{"formula": "initially bare Mo(110), then modified (added Cl: 3.6 per nm²)", "case": "recoil ejection of MoCl from the surface, kick along the outward normal to the group MoCl as a whole with ligands that it shared with its neighbours, which has 10 Mo-Mo and 2 Cl-Mo bonds to the surface and whose Mo lies 1.92 Å below the highest atom, 0.84 nm² cell at 0 K, one trajectory after a recoil of 9.604 eV", "xc": "r2SCAN molecular dynamics", "upward displacement of the MoCl after 146.63 fs [angstrom]": 3.54, "upward displacement of the MoCl after 186.82 fs [angstrom]": 4.03, "upward displacement of the MoCl after 235.14 fs [angstrom]": 4.52}